Computed values

formula  symmetry  method  remark  energy of mixing from Hf2BN and Sn2BN in the Cmcm structure [meV/atom]
Hf$_{3}$Sn$_{5}$B$_{4}$N$_{4}$  Cm  r2SCAN  doubtful: it includes the strain energy of another functional's geometry  29.41